Computed values

LiNbRuSn intermetallic (F-43m) was studied in r2SCAN, where its conduction-band density-of-states effective mass equals 0.85 m_e, its N_c at 300 K equals 2e+19 cm⁻³, its ΔE to next CB equals 0.94 eV, its effective mass of holes equals 0.64 m_e, its hole density-of-states effective mass equals 2.6 m_e and its effective density of states for holes at T = 300 K equals 1.1e+20 cm⁻³.
Within r2SCAN, HfCu2Zn10 (Fmmm) is found to have a minimum copper–zinc bond distance d_min of 2.47 Å, a d_NN(Zn–Zn) of 2.49 Å and a minimum hafnium–zinc bond distance d_min of 2.98 Å.
Within r2SCAN, YOF (Pnma) is found to have an elastic constant C11 of 240 GPa, an elastic constant C12 of 133 GPa, an elastic constant C13 of 74.9 GPa, an elastic constant C22 of 253 GPa, an elastic constant C23 of 85.2 GPa and an elastic constant C33 of 280 GPa.
the potassium silver niobium selenide KAg2NbSe4 (Ama2) was studied in r2SCAN+rVV10, where its E(VB) − E(VB−1) equals 0.07 eV.
the neodymium copper tin sulfide Nd3CuSnS7 (P63) was studied in r2SCAN (remark: 4f levels left out), where its energy above the ground-state hull equals 0.0 meV/atom, its calculated density equals 5.08 g/cm3 and its spin-orbit-corrected formation energy per atom equals -1.688 eV per atom. Experiment gives it a density of 5.267 g/cm³ (hexagonal, calculated from X-ray cell).
the manganese copper gallium carbide Mn4CuGaC2 (P-6m2) was studied in r2SCAN, where its mean Bader charge on manganese atoms equals 0.85 e, its mean Bader charge on copper atoms equals -0.37 e, its mean Bader charge on gallium atoms equals -0.30 e and its mean Bader charge on carbon atoms equals -1.36 e.
Within r2SCAN, Rb3ReBr2F6 (C2/m) is found to have a mean atomic volume of 29 Å³ per atom.
PrPd2Al intermetallic (Pnma) was studied in r2SCAN, where its CIELAB lightness L* equals 79, its CIELAB a* equals 0.00, its yellowness (b*) equals 3 and its C* value in CIELAB color space equals 3.
Y2Sb (I4/mmm) was studied in r2SCAN+rVV10, where its J_s equals 0.14 T and its DOS spin polarization at E_F equals -1 %.
Within r2SCAN+rVV10, Li2In2Te3Se (C2) is found to have an In 5s electron count per atom (filled states) of 1.1, a DOS-weighted average of E − E_VBM over occupied In 5s states of -5.65 eV, an In 5p electron count per atom (filled states) of 1.7, a Te 5s electron count per atom (filled states) of 1.7, a DOS-weighted average of E − E_VBM over occupied Te 5s states of -10.32 eV and a Te 5p electron count per atom (filled states) of 4.6.
Within r2SCAN shifted to the HSE06 gap + SOC, RaSr2Po3 (P-3m1) is found to have a theoretical optical absorption onset relative to E_g of 0.20 eV, an energy at which direct absorption first reaches 10 per micrometre of 2.18 eV, a linear absorption coefficient (direct transitions, 589 nm) of 7.7 per μm and an ideal solar conversion efficiency of a 0.5 micron thick PV cell without phonon-assisted absorption of 25.7 %.
Within r2SCAN, Y5RuIr4 intermetallic (P4/mmm) is found to have a calculated density of 11 g/cm3.